Y₄CoTe₃ (#65); GGA-PBEsol; density of states within about 0.2 eV of the Fermi level: 0.726 states/eV per atom